First-principles data

Mercury on the zinc site at the undissociated basal-plane screw dislocation in ZnO (space group P6<sub>3</sub>mc) (Burgers vector 1/3⟨11-20⟩, line along ⟨11-20⟩, core structure: shuffle set, in the middle of a six-membered ring, one defect per 12.9 Å of line) was studied in HSE06 on r²SCAN geometries (remark: the same calculation in r2SCAN missed its lab check in Si), where its segregation energy to the dislocation for charge state 0, sign chosen so that positive means attraction equals 0.66 eV.

the reaction SiH3N(CH3)2* → N(CH3)2* + SiH3* on Si-terminated MnP-type RhSi(011) (axes b < a < c) precovered with 10.1 F per nm² (1.58 nm² cell) was studied in optB88-vdW//rev-vdW-DF2 (remark: the same calculation in rev-vdW-DF2 missed its lab check on clean surfaces' barriers; the surface itself rearranges; the layer rearranges into a lower form than its reference; it may split as it lands; the layer has a lower arrangement that the search missed; the barrier may be far too high, as the path may not begin at the reactant's lowest pose; counts from the reactant's rearranged layer; the top may be too high, as its layer is in a higher form than the reactant's; may include a further rebuilding of the surface; only an estimate, as no saddle converged; further bonds break past the saddle), where its activation energy (E<sub>a</sub>) relative to the adsorbed reactant state equals 0.31 eV.

Within r²SCAN+rVV10, an α-In2Se3-type monolayer of Al2O3 (uniform polarization reversal at fixed lattice, starting with the fourfold metal below and sixfold above, s is the path length over all atoms) (remark: not checked against measurements) is found to have an electrostatic potential discontinuity Δφ(s = 0.26 Å), upper vacuum minus lower of -4.02 V, an electrostatic potential discontinuity Δφ(s = 0.55 Å), upper vacuum minus lower of -3.63 V, an electrostatic potential discontinuity Δφ(s = 0.83 Å), upper vacuum minus lower of -2.93 V, an electrostatic potential discontinuity Δφ(s = 1.04 Å), upper vacuum minus lower of -2.24 V, an electrostatic potential discontinuity Δφ(s = 1.38 Å), upper vacuum minus lower of -0.98 V and an electrostatic potential discontinuity Δφ(s = 1.66 Å), upper vacuum minus lower of -0.23 V.

Zinc replacing indium complexed with zinc replacing indium in cubic In<sub>2</sub>O<sub>3</sub> (charge -1, spin 1/2, on the In site with 6 O at a mean 2.18 Å and the In site with 6 O at a mean 2.19 Å, about C1 symmetry, nucleus: In with 6 O at 2.13 to 2.25 Å, 2.25 Å from the atom with the most spin) was studied in DD-PBE0 on HSE06 geometries (remark: this charge is never the stable one), where its e²Qq/h of ¹¹⁵In equals 164 MHz and its Voronoi spin population of the atom equals -0.005 electrons.